Simulation summary

Task: estimate the DD-RSH-CAM with spin-orbit coupling result for I6 Na2 Te1 [R3̄].
Answer: theoretical band gap 2.7 eV

Q: What does r2SCAN+U give for Li3 O5 V2 [Fddd]?
A: The theoretical band gap is 0.8 eV.

Q: What does HSE06 give for O3 Y2 [Pbcn]?
A: The theoretical band gap is 6.0 eV.
Experimentally, O3 Y2 (Ia-3) has a band gap of 5.6 eV (approximate).

Q: What does HSE06 give for As2 Si2 Te1 [Cc]?
A: The theoretical band gap is 1.2 eV.

Task: estimate the r2SCAN result for C1 N2 O4 Pr2 Si1 [P1̄] (remark: 4f levels left out).
Answer: theoretical band gap 4.3 eV

Task: estimate the HSE06 result for Ba3 Ca2 O9 Ti2 [R3̄m].
Answer: theoretical band gap 4.1 eV

Q: What does r2SCAN give for Ir2 K1 O6 [P3̄1m]?
A: The theoretical band gap is 0.0 eV.

Task: estimate the HSE06 result for Na2S [Pnma].
Answer: theoretical band gap 3.2 eV

Q: What does HSEsol give for Cu3 Ga1 Rb2 Te4 [C222]?
A: The theoretical band gap is 1.1 eV.

Q: What does optB88-vdW give for Br6 Ge2 Sr1 [R3]?
A: The theoretical band gap is 2.1 eV.

Task: estimate the HSE06 result for Cs2 F7 Li2 Rb3 [I4/mmm].
Answer: theoretical band gap 7.5 eV

Q: What does PBE give for ThPb [Fm-3m]?
A: The theoretical band gap is 0.0 eV.

Task: estimate the HSE06 result for Bi1 F1 O2 Pb1 [P2₁/m].
Answer: theoretical band gap 3.3 eV

Q: What does HSE06 give for Ce1 Cl6 Na2 [R3̄]?
A: The theoretical band gap is 3.3 eV.

Task: estimate the r2SCAN result for Cr1 K1 Mn1 Se2 [I4̄m2].
Answer: theoretical band gap 0.5 eV

Task: estimate the HSE06 result for Ag1 Lu1 O1 Se1 [P4/nmm].
Answer: theoretical band gap 1.9 eV